{"compound": "Mo₂NbSe₂Te₄", "space_group": "P3m1", "system": "neutral Te vacancy (site 3 of 4), 36-atom host supercell, chemical potentials taken from the elemental phases", "method": "r2SCAN+SOC", "remark": "doubtful: it includes the strain energy of another functional's geometry", "formation energy [eV]": 2.48}
{"compound": "Al₃AgSc₃Ge₂", "space_group": "P31m", "system": "neutral antisite Sc on the Al sublattice, 27-atom host supercell, chemical potentials taken from the elemental phases", "method": "SOGGA", "formation energy [eV]": 0.38}
{"compound": "La2BiSbTe2", "space_group": "P-4m2", "system": "neutral Bi-on-Te antisite, 24-atom cell, from the pure elements", "method": "LDA", "remark": "doubtful: it includes the strain energy of another functional's geometry", "formation energy [eV]": 1.83}
{"compound": "GaTiMg₂", "space_group": "P4/mmm", "system": "neutral antisite Ga on the Mg sublattice, 32-atom host supercell, chemical potentials taken from the elemental phases", "method": "r2SCAN+rVV10", "formation energy [eV]": -0.83}
{"compound": "Mo₂WNbSe₈", "space_group": "Cm", "system": "neutral Se vacancy (site 4 of 8), 24-atom host supercell, chemical potentials taken from the elemental phases", "method": "HSE06", "remark": "doubtful: it includes the strain energy of another functional's geometry", "formation energy [eV]": 3.39}
{"compound": "SnCdAs₂", "space_group": "P4̄m2", "system": "neutral antisite Cd on the As sublattice, 32-atom host supercell, chemical potentials taken from the elemental phases", "method": "LDA", "remark": "doubtful", "formation energy [eV]": 1.16}
{"compound": "CaSr₂I₆", "system": "neutral Sr vacancy in a sheet, 45-atom host supercell, chemical potentials taken from the elemental phases", "method": "LDA", "remark": "doubtful: it includes the strain energy of another functional's geometry", "formation energy [eV]": 7.51}
{"compound": "Cd₂MgTe₃", "space_group": "P3m1", "system": "neutral Li at an interstitial site, 36-atom host supercell, chemical potentials taken from the elemental phases", "method": "r2SCAN", "formation energy [eV]": 0.45}
{"compound": "AgFrF₅", "space_group": "C2/m", "system": "neutral Cu at an interstitial site, 28-atom host supercell, chemical potentials taken from the elemental phases", "method": "HSE06", "remark": "doubtful: it includes the strain energy of another functional's geometry", "formation energy [eV]": -2.24}
{"compound": "Zr2Pt3PdSi4", "space_group": "P-4m2", "system": "neutral Pd interstitial, 40-atom cell, from the pure elements", "method": "r2SCAN+rVV10", "formation energy [eV]": 2.32}
{"compound": "ZrPtS3Te", "space_group": "P3m1", "system": "neutral Te vacancy, 24-atom cell, from the pure elements", "method": "optB86b-vdW", "remark": "doubtful: it includes the strain energy of another functional's geometry", "formation energy [eV]": 1.70}
{"compound": "InCs₂Cl₅", "space_group": "I4mm", "system": "neutral Cl vacancy (5-fold site), 32-atom host supercell, chemical potentials taken from the elemental phases", "method": "r2SCAN", "formation energy [eV]": 2.93}
{"compound": "Al₂Ga₄PAs₅", "space_group": "Pm", "system": "neutral Ga vacancy (site 2 of 4), 24-atom host supercell, chemical potentials taken from the elemental phases", "method": "PBEsol+D3", "remark": "doubtful", "formation energy [eV]": 3.60}
{"compound": "Ti₂SiMoC₄", "space_group": "P3m1", "system": "neutral Ti vacancy (site 2 of 4), 48-atom host supercell, chemical potentials taken from the elemental phases", "method": "r2SCAN+SOC", "remark": "doubtful: it includes the strain energy of another functional's geometry", "formation energy [eV]": 6.44}
{"compound": "GaAg₂Ba₄", "space_group": "R3̄m", "system": "neutral antisite Ag on the Ga sublattice, 28-atom host supercell, chemical potentials taken from the elemental phases", "method": "PBEsol", "formation energy [eV]": 0.36}
{"compound": "BiAg₃Te₄", "space_group": "C2/m", "system": "neutral antisite Bi on the Ag sublattice (site 2 of 2), 24-atom host supercell, chemical potentials taken from the elemental phases", "method": "HSE06", "remark": "doubtful: it includes the strain energy of another functional's geometry", "formation energy [eV]": -0.56}
{"compound": "Cu₃Pd₅", "space_group": "Cmmm", "system": "neutral Pd vacancy (site 3 of 3), supercell size: 32 atoms, chemical potential limit: Pd-rich", "method": "HSE06", "remark": "doubtful: it includes the strain energy of another functional's geometry", "formation energy [eV]": 1.24}
{"compound": "Ga₃Ni₂Ca₃", "space_group": "P1̄", "system": "neutral antisite Ga on the Ni sublattice, 32-atom host supercell, chemical potentials taken from the elemental phases", "method": "r2SCAN", "formation energy [eV]": 0.05}
{"compound": "Ge15Si", "space_group": "Cm", "system": "neutral Ge vacancy (site 13 of 15), 64-atom cell, Ge-rich", "method": "MACE-MPA-0 (machine-learned potential)", "formation energy [eV]": 1.94}
{"compound": "Al₄Ga₄Te₃Se₅", "space_group": "P3m1", "system": "neutral Te vacancy (site 2 of 3), 48-atom host supercell, chemical potentials taken from the elemental phases", "method": "r2SCAN+D3(BJ)-ATM", "formation energy [eV]": 2.19}
{"compound": "Rh", "space_group": "Fm3̄m", "system": "neutral N at an interstitial site, 27-atom host supercell, chemical potentials taken from the elemental phases", "method": "PBEsol", "formation energy [eV]": 1.56}
{"compound": "MnTiO₄", "space_group": "Cccm", "system": "neutral O vacancy (next to 1 Mn and 2 Ti), 36-atom host supercell, chemical potentials taken from the elemental phases", "method": "r2SCAN+rVV10", "remark": "doubtful: it includes the strain energy of another functional's geometry", "formation energy [eV]": 3.70}
{"compound": "Sc2Pt3CuSi4", "space_group": "P-4m2", "system": "neutral Sc-on-Pt antisite (5-fold site), 40-atom cell, from the pure elements", "method": "LDA", "remark": "doubtful: it includes the strain energy of another functional's geometry", "formation energy [eV]": 2.59}
{"compound": "Zn₄Cu₃La₂Mg", "space_group": "P4̄m2", "system": "neutral Zn vacancy (site 2 of 3), 40-atom host supercell, chemical potentials taken from the elemental phases", "method": "r2SCAN+SOC", "remark": "doubtful: it includes the strain energy of another functional's geometry", "formation energy [eV]": 1.25}
{"compound": "Rb4Fe2S5", "space_group": "P-1", "system": "neutral Rb vacancy (next to 6 S), 44-atom cell, from the pure elements", "method": "WC", "remark": "not the ground state; doubtful: it includes the strain energy of another functional's geometry", "formation energy [eV]": 2.46}
{"compound": "Pd₄SrSi₂", "space_group": "P4₂/mnm", "system": "neutral Sr vacancy, 28-atom host supercell, chemical potentials taken from the elemental phases", "method": "r2SCAN", "formation energy [eV]": 2.80}
{"compound": "Cd₅STe₄", "space_group": "Cm", "system": "neutral Cd vacancy (site 3 of 5), 30-atom host supercell, chemical potentials taken from the elemental phases", "method": "r2SCAN+D4", "formation energy [eV]": 2.91}
{"compound": "Sc5In2Al", "space_group": "I4/mmm", "system": "neutral Sc interstitial, 32-atom cell, from the pure elements", "method": "r2SCAN", "formation energy [eV]": 1.83}
{"compound": "GaSc₃N", "space_group": "Pm3̄m", "system": "neutral antisite N on the Ga sublattice, 35-atom host supercell, chemical potentials taken from the elemental phases", "method": "PET-OMAD-S (machine-learned potential)", "formation energy [eV]": 1.21}
{"compound": "Pd₃Pt₄Mn", "space_group": "I4/mmm", "system": "neutral O at an interstitial site, 32-atom host supercell, chemical potentials taken from the elemental phases", "method": "vdW-DF-C09", "remark": "doubtful: it includes the strain energy of another functional's geometry", "formation energy [eV]": 0.78}
{"compound": "Al₄PAsSb₂", "space_group": "R3m", "system": "neutral antisite Sb on the Al sublattice (next to 1 As and 3 P), 32-atom host supercell, chemical potentials taken from the elemental phases", "method": "TPSS", "remark": "doubtful: it includes the strain energy of another functional's geometry", "formation energy [eV]": 2.11}
{"compound": "SnGeSe2", "space_group": "Cm", "system": "neutral Ge-on-Se antisite (site 1 of 8), 48-atom cell, from the pure elements", "method": "HSE06", "remark": "doubtful: it includes the strain energy of another functional's geometry", "formation energy [eV]": 1.55}